[r2SCAN+rVV10] N impurity replacing O at the 180° DW on (100) in the polar o-phase (Pca2_1) of ZrO2, with the tetragonal pattern reversed and the polar layers in register, charge -1, defect at (0.25, 0.75, 0.25) of the non-polar parent's cell, 3-fold O site, one defect per 51 Å² of wall (remark: not checked against measurements; uncorrected for its images' field, which can attract the wall): absolute value of the defect energy difference between the two domains = 0.000 eV
[HSE06 on r2SCAN+rVV10 geometries] Y impurity replacing Hf at the 180° DW on (010) in the polar o-phase (Pca2_1) of Hf0.5Zr0.5O2, with the tetragonal pattern kept and the polar layers in register, cations ordered in planes that alternate along c, at -2% biaxial strain across the polar axis, charge -1, defect at (0, 0, 0) of the non-polar parent's cell, one defect per 53 Å² of wall (remark: not checked against measurements; the periodic cell distorts the wall's potential step; uncorrected for its images' field, which can attract the wall): absolute value of the defect energy difference between the two domains = 0.017 eV
[PBEsol on r2SCAN+rVV10 geometries] Y on the Zr sublattice paired with a missing O atom at the 180° ferroelectric domain wall on (010) in polar orthorhombic (Pca2₁) ZrO2, unreversed tetragonal mode, in-register polar layers, q = +1, pair at nonpolar parent positions (0, 0, 0) and (-0.25, -0.25, -0.25), O site (CN = 3), ADW = 54 Å² per pair (remark: not checked against measurements; the defect's form is only metastable; uncorrected for its images' field, which can attract the wall): absolute value of the defect energy difference between the two domains = 0.047 eV
[LDA on r2SCAN+rVV10 geometries] Y impurity replacing Hf at the 180° DW on (100) in the polar o-phase (Pca2_1) of HfO2, same tetragonal distortion in both domains, no polar-layer offset, q = -1, defect at nonpolar parent coordinates (0, 0, 0), 51 Å² of DW per defect (remark: not checked against measurements; uncorrected for its images' field, which can attract the wall): absolute value of the defect energy difference between the two domains = 0.004 eV
[r2SCAN+rVV10] vacancy on the O sublattice at the 180° ferroelectric domain wall on (100) in polar orthorhombic (Pca2₁) Hf0.5Zr0.5O2, tetragonal pattern maintained, in-register polar layers, cation planes alternating along the c axis, defect charge +2, position (0.25, 0.75, 0.25) in nonpolar parent coordinates, O site with CN = 3, DW area per defect 51 Å² (remark: not checked against measurements; the defect changes its form as the wall passes; the periodic cell distorts the wall's potential step; uncorrected for its images' field, which can attract the wall): absolute value of the defect energy difference between the two domains = 0.069 eV
[HSE06 on r2SCAN+rVV10 geometries] Si impurity replacing Hf at the 180° DW on (100) in the polar o-phase (Pca2_1) of Hf0.5Zr0.5O2, with the tetragonal pattern reversed and the polar layers in register, cations ordered in planes that alternate along c, charge 0, defect at (0, 0, 0) of the non-polar parent's cell, one defect per 51 Å² of wall (remark: not checked against measurements; the defect partly reverses its neighbours): absolute value of the defect energy difference between the two domains = 0.016 eV
[HSE06 on r2SCAN+rVV10 geometries] Al impurity replacing Zr at the 180° DW on (100) in the polar o-phase (Pca2_1) of ZrO2, with the tetragonal pattern reversed and the polar layers in register, charge -1, defect at (0, 0, 0) of the non-polar parent's cell, one defect per 51 Å² of wall (remark: not checked against measurements; uncorrected for its images' field, which can attract the wall): absolute value of the defect energy difference between the two domains = 0.009 eV
[r2SCAN on r2SCAN+rVV10 geometries] La in place of Hf paired with a vacancy of O at the 180° domain wall on (100) in polar orthorhombic (Pca21) Hf0.5Zr0.5O2, with the tetragonal pattern kept and the polar layers in register, cations ordered in planes that alternate along c, charge +1, defect at (0, 0, 0) and (0.25, -0.25, -0.25) of the non-polar parent's cell, 3-fold O site, one defect per 51 Å² of wall (remark: not checked against measurements; uncorrected for its images' field, which can attract the wall): absolute value of the defect energy difference between the two domains = 0.773 eV
[PBEsol on r2SCAN+rVV10 geometries] N in place of O at the 180° domain wall on (010) in polar orthorhombic (Pca21) HfO2, with the tetragonal pattern kept and the polar layers in register, at -1% biaxial strain across the polar axis, charge -1, defect at (0.25, 0.75, 0.25) of the non-polar parent's cell, 3-fold O site, one defect per 53 Å² of wall (remark: not checked against measurements; uncorrected for its images' field, which can attract the wall): absolute value of the defect energy difference between the two domains = 0.001 eV
[HSE06 on r2SCAN+rVV10 geometries] Al on the Hf sublattice paired with a missing O atom at the 180° ferroelectric domain wall on (010) in polar orthorhombic (Pca2₁) HfO2, Pbca-type wall reversing the tetragonal pattern but keeping polar-layer registry, q = +1 complex involving a 3-coordinate O site, at (0, 0, 0) and (-0.25, -0.25, -0.25) in the paraelectric parent cell, one per 53 Å² of wall (remark: not checked against measurements; the defect partly reverses its neighbours; the defect changes its form as the wall passes; uncorrected for its images' field, which can attract the wall): absolute value of the defect energy difference between the two domains = 0.241 eV
[r2SCAN on r2SCAN+rVV10 geometries] Al on the Hf sublattice paired with a missing O atom at the 180° ferroelectric domain wall on (100) in polar orthorhombic (Pca2₁) Hf0.5Zr0.5O2, wall retaining the tetragonal pattern and polar-layer alignment, layer-by-layer cation order along [001], q = +1, defect at reduced coordinates (0, 0, 0) and (0.25, -0.25, -0.25) of the nonpolar parent structure, 3-fold oxygen site, 51 Å² of wall per defect (remark: not checked against measurements; uncorrected for its images' field, which can attract the wall): absolute value of the defect energy difference between the two domains = 0.507 eV
[HSE06 on r2SCAN+rVV10 geometries] Gd in place of Hf paired with a vacancy of O at the 180° domain wall on (010) in polar orthorhombic (Pca21) Hf0.5Zr0.5O2, with the tetragonal pattern reversed and the polar layers in register, which is locally Pbca, cations ordered in planes that alternate along c, charge +1, defect at (0, 0, 0) and (0.25, -0.25, -0.25) of the non-polar parent's cell, 3-fold O site, one defect per 53 Å² of wall (remark: not checked against measurements; the defect partly reverses its neighbours; the defect changes its form as the wall passes; the defect's form is only metastable; uncorrected for its images' field, which can attract the wall): absolute value of the defect energy difference between the two domains = 0.254 eV